## ZrWSn2Se4S4 [C2/m], -0.75% biaxial strain in the (100) plane
r²SCAN results
strain energy: 0.770 meV atom⁻¹
mean in-plane stress (negative in compression): -0.543 GPa

## rhombohedral NiCr3Li4O8 [#166]
WC results
remark: not the ground state
maximum local spin moment: 2.406 μB

## cubic ordered Ta0.5Nb0.5 [#221]
MACE-MPA-0 (machine-learned potential) results
remark: without LO-TO splitting
highest phonon wavenumber at q = 0 (without LO–TO splitting): 182 cm^-1

## Ge2In2O5 [P-3m1]
r²SCAN+rVV10 results
hole eff. mass (directional harmonic avg.): 1.316 m_e